tetragonal Na2Li3F5 [No. 139], (001) plane strained biaxially by -3%; PET-MAD-S 1.6 (machine-learned potential); strain energy per atom: 8.311 meV atom⁻¹; average in-plane stress (σ_xx + σ_yy)/2 (tensile > 0): -4.781 GPa
HfZrTiN3 [Imm2]; revPBE; density of states within about 0.2 eV of the Fermi energy: 0.378 states/eV per atom
HfTaN2 [Amm2], +2% uniaxial strain along [001]; DFT (PBEsol); calculated electronic band gap: 0.00 eV
monoclinic RuRhCo2 [No. 8]; TPSS; density of states within about 0.2 eV of the Fermi energy: 1.272 states/eV per atom; avg. Fermi velocity v_F: 2.735 10⁵ m/s; DOS spin polarization near E_F: -1.96 %; maximum local spin moment: 1.491 Bohr magnetons
hexagonal AgAuSc2O4 [No. 187]; MACE-MPA-0 (machine-learned potential); Hill-averaged shear modulus G_H: 35.76 GPa; E_VRH: 97.46 GPa; single-crystal elastic constant C11: 180.4 GPa; single-crystal elastic constant C12: 64.25 GPa; single-crystal elastic constant C13: 80.35 GPa; single-crystal elastic constant C33: 282.9 GPa
tetragonal Ca2TiSiO6 [No. 123]; PW91 (remark: doubtful); direction-averaged hole mass m_h (harmonic mean): 1.118 m0
orthorhombic Na3FeO4 [No. 31], (001) plane strained biaxially by -0.8%; DFT-LDA; atomic volume: 11.8 Å3/atom
monoclinic Ta2Nb4O15 [No. 8]; HSE06@PBE; calculated electronic band gap: 4.67 eV
monoclinic W3MoGeSi7 [No. 8], +2.4% equibiaxial strain in (001), other strain components zero; DFT (PBEsol); calculated electronic band gap: 0.00 eV
B1 AlN; DFT (r2SCAN); calculated electronic band gap: 5.56 eV [experimental value: AlN (adamantine, P63mc): band gap 6.2 eV (300 K)]
orthorhombic AlB7P8 [No. 25], at p = 4 GPa; r²SCAN+D3(BJ); atomic volume: 15.3 Å3/atom
tetragonal InGa3N4 [No. 115]; DFT (PBEsol) (remark: without LO-TO splitting); ω_max(Γ): 664 1/cm
LaYSc2O6 [P4/mmm]; DFT (PBE); calculated electronic band gap: 2.59 eV
trigonal Ga2AlN3 [No. 156], (0001) plane strained biaxially by +1%; DFT (PBEsol); direction-averaged hole mass m_h (harmonic mean): 0.444 m0; strain energy per atom: 2.993 meV atom⁻¹; average in-plane stress (σ_xx + σ_yy)/2 (tensile > 0): 4.419 GPa
rhombohedral CoTi2Al [No. 160]; EAM (force field) (remark: doubtful: it relaxed to a cell whose proportions differ from the given one's by over 8%; without LO-TO splitting); ω_max(Γ): 301 1/cm
Li6In5Al [P3m1], at 2.5 GPa; DFT (PBE); ΔV/V_0: -5.790 %
trigonal GeSi4C5 [No. 156]; DFT (PBE); atomic volume: 10.9 Å3/atom
hexagonal HfMoN2 [No. 187]; DFT (PBE); single-crystal elastic constant C13: 206.9 GPa; single-crystal elastic constant C33: 446.5 GPa; single-crystal elastic constant C44: 105.5 GPa; Poisson's ratio (Hill): 0.314; isotropic aggregate V_P: 6.233 km s⁻¹; S-wave velocity of the polycrystalline material: 3.245 km s⁻¹
ZnIn2S4, 2D slab, +2.4% equibiaxial in-plane strain; DFT (PBE); strain energy per atom: 9.805 meV atom⁻¹; mean normal membrane stress (tension positive): 3.575 N/m
trigonal In2Ga3AlN6 [No. 156]; PET-OMAD-S (machine-learned potential) (remark: without LO-TO splitting); ω_max(Γ): 741 1/cm
orthorhombic Pb2InNbO6 [No. 38], +2% equibiaxial strain in (100), other strain components zero; SevenNet-0 (machine-learned potential); strain energy per atom: 4.818 meV atom⁻¹; average in-plane stress (σ_xx + σ_yy)/2 (tensile > 0): 2.350 GPa
rhombohedral IrNi [No. 166]; DFT (PBE); density of states within about 0.4 eV of the Fermi energy: 1.639 states/eV per atom
orthorhombic Y3TaO7 [No. 63]; AM05; calculated min. direct gap: 3.505 eV
HfPbGeSiO8 [P-1]; DFT-LDA; average electron effective mass: 0.36 m0